Simulation summary

Calculations on the neutral point defect H<sub>i</sub> in SrRhF<sub>6</sub> (space group R-3m, no. 166) (24 atoms per supercell, pure elements as reference) with rev-vdW-DF2 (remark: doubtful: it includes the strain energy of another functional's geometry) yield a formation energy of -0.33 eV.
With DFT (PBEsol), we obtain for the neutral point defect V<sub>Cd</sub> (site 4 of 4) in ordered Cd<sub>0.8</sub>Zn<sub>0.2</sub>S<sub>0.2</sub>Se<sub>0.8</sub> (space group R3m, no. 160) (30 atoms per supercell, pure elements as reference) a formation energy of 3.76 eV.
Calculations on the neutral point defect N<sub>i</sub> in NbN (space group P-62m, no. 189) (nitrogen-rich, 36 atoms/cell) with hybrid DFT (HSE06) (remark: doubtful: it includes the strain energy of another functional's geometry) yield a formation energy of 1.09 eV.
Calculations on the neutral point defect V<sub>Zr</sub> in Zr<sub>2</sub>TiNi<sub>4</sub>Sb<sub>4</sub> (space group I-42m, no. 121) (33 atoms per supercell, pure elements as reference) with r2SCAN+rVV10 (remark: doubtful: it includes the strain energy of another functional's geometry) yield a formation energy of 4.20 eV.
With DFT (PBEsol), we obtain for the neutral point defect V<sub>Hf</sub> (site 2 of 2) in Hf<sub>3</sub>Zr<sub>4</sub>N<sub>7</sub> (space group C2/m, no. 12) (42 atoms per supercell, pure elements as reference) a formation energy of 3.25 eV.
Calculations on the neutral point defect V<sub>P</sub> (site 1 of 2) in P<sub>2</sub>S<sub>7</sub> (space group P-1, no. 2) (phosphorus-rich, 36 atoms/cell) with TM (remark: doubtful: it includes the strain energy of another functional's geometry) yield a formation energy of 1.87 eV.
Calculations on the neutral point defect V<sub>Sb</sub> (site 5 of 7) in In<sub>3</sub>Ga<sub>2</sub>Al<sub>2</sub>Sb<sub>7</sub> (space group Cm, no. 8) (42 atoms per supercell, pure elements as reference) with DFT (PBEsol) (remark: doubtful) yield a formation energy of 1.95 eV.
With hybrid DFT (HSE06), we obtain for a neutral Mn vacancy in TaMnIrRh (space group I-4m2) (32-atom cell, from the pure elements) (remark: doubtful: it includes the strain energy of another functional's geometry) a formation energy of 1.67 eV.